DFT results

r2SCAN+rVV10 predicts that Rh₅VMg₂B₂ (#127) (remark: the magnetic order is undecided) has a net magnetization of 0.00 μB per atom.

r²SCAN predicts that YIrSi3 (I4mm) has a net magnetization of 0.00 μB per atom.

HSE06 predicts that Ba2V3O9 (P21) has a net magnetization of 0.00 μB per atom.

r2SCAN+rVV10 gives AlGa₂InO₆ (#2) a net magnetization of 0.00 μB per atom.

B3LYP predicts that Mg₃₁NaGe₁₆ (#217) has a net magnetization of 0.00 μB per atom.

HSE06+D3 gives In₂Cu₂Te₃S (#5) a net magnetization of 0.00 μB per atom.

HSE06 predicts that Ba3Y2O6 (I4/mmm) has a net magnetization of 0.00 μB per atom.

r²SCAN gives cubic Laves phase Ir₂Tm (remark: 4f moments left out) a net magnetization of 0.00 μB per atom. Experimentally, it has a saturation moment per atom of 0.973 μB (cubic Laves).

r²SCAN gives hcp Tc a net magnetization of 0.00 μB per atom.

r2SCAN+rVV10 gives SbSe₂ (#12) a net magnetization of 0.00 μB per atom.

r²SCAN gives HgSr₂S₃ (#43) a net magnetization of 0.00 μB per atom.

r²SCAN predicts that NiLa₂P (#63) has a net magnetization of 0.00 μB per atom.

HSE06 predicts that inverse spinel Ga₂MgO₄ (#91) has a net magnetization of 0.00 μB per atom.

r2SCAN+rVV10 predicts that Sc₄N (#15) has a net magnetization of 0.00 μB per atom.

r2SCAN+rVV10 predicts that Bi₅HfLa₃ (#193) has a net magnetization of 0.00 μB per atom.

r2SCAN+rVV10 gives Sn2As2Te5 (P-3m1) a net magnetization of 0.00 μB per atom.